Computed values

crystal & symmetry & method & mixing energy relative to Cu$_2$HgPbTe$_4$ and Li$_2$HgPbTe$_4$ in the I-42m structure [meV/atom] \\
\hline
LiCuHgPbTe$_4$ & I-4, #82 & HSE06 & -0.023 \\